Computed values

We ran LAK on r2SCAN geometries on a Zn atom (bonded to 4 O; 3.58 Å from the defect) at an O vacancy holding one H (charge +1; as H on metal; the missing O was bonded to 1 Ga and 2 Zn; nearest metals Ga at 1.9 Å, Zn at 2.1 Å, Zn at 2.2 Å, Zn at 3.0 Å and Ga at 3.0 Å) in low-density a-InGaZnO4 (ρ = 5.24 g/cm³) (remark: such values missed their lab check; a learned potential made the glass; includes a lasting rearrangement of the glass) and found that its C_Q (e²qQ/h) of ⁶⁷Zn is -15.1 MHz. When a Zn atom (bonded to 4 O at 1.91 to 2.07 Å) in amorphous oxide with a metal composition of In:Ga:Zn = 1:1:2 (no defects, quench #2) is calculated with HSE06 on r2SCAN geometries (remark: such values missed their lab check; a learned potential made the glass), the C_Q (e²qQ/h) of ⁶⁷Zn is 21.7 MHz. We ran r2SCAN on a Zn atom (bonded to 4 O; 3.40 Å from the defect) at an O vacancy (charge 0; the missing O was bonded to 1 In, 1 Ga and 1 Zn; nearest metals Ga at 1.5 Å, In at 1.7 Å, Zn at 2.3 Å, In at 3.2 Å and Zn at 3.4 Å) in amorphous In-Ga-Zn oxide (In:Ga:Zn = 4:2:3) (remark: such values missed their lab check; a learned potential made the glass) and found that its C_Q (e²qQ/h) of ⁶⁷Zn is -21.8 MHz and its EFG asymmetry parameter η is 0.85. When a Zn atom (neighbours O at 1.93, 1.93 and 2.03 Å; H at 1.66 Å; nearest metal Zn at 2.92 Å; 1.66 Å from the defect) at an O vacancy holding two H (charge 0; as two H on metals; the missing O was bonded to 4 Zn; nearest metals Zn at 1.9 Å, Zn at 2.0 Å, Zn at 2.1 Å, Zn at 2.1 Å and Zn at 3.7 Å) in amorphous oxide with a metal composition of In:Ga:Zn = 1:1:4 is calculated with r2SCAN (remark: such values missed their lab check; a learned potential made the glass; includes a lasting rearrangement of the glass; the sign means little, as η is near 1), the C_Q (e²qQ/h) of ⁶⁷Zn is 9.5 MHz and the EFG asymmetry parameter η is 0.98. We ran HSE06 on r2SCAN geometries on a Zn atom (bonded to 4 O; 3.24 Å from the defect) at an O vacancy (charge 0; the missing O was bonded to 2 In and 2 Zn; nearest metals In at 1.4 Å, Zn at 2.1 Å, In at 2.7 Å, Zn at 3.2 Å and Zn at 3.3 Å) in a-In-Zn-O (cation ratio In:Zn = 1:3) (remark: such values missed their lab check; a learned potential made the glass; includes a lasting rearrangement of the glass) and found that its C_Q (e²qQ/h) of ⁶⁷Zn is 15.4 MHz. When a Zn atom (bonded to 4 O at 1.97 to 2.04 Å) in amorphous oxide with a metal composition of In:Ga:Zn = 1:3:6 (no defects, quench #3) is calculated with r2SCAN with semicore states (remark: such values missed their lab check; a learned potential made the glass), the C_Q (e²qQ/h) of ⁶⁷Zn is 18.5 MHz. When a Zn atom (bonded to 4 O; 2.55 Å from the defect) at interstitial H (charge +1; as a hydroxyl; nearest metals Zn at 2.4 Å, Zn at 2.5 Å, In at 2.6 Å, Ga at 2.6 Å and In at 2.7 Å) in amorphous In-Ga-Zn oxide (In:Ga:Zn = 1:3:2) is calculated with LAK on r2SCAN geometries (remark: such values missed their lab check; a learned potential made the glass), the C_Q (e²qQ/h) of ⁶⁷Zn is -10.3 MHz.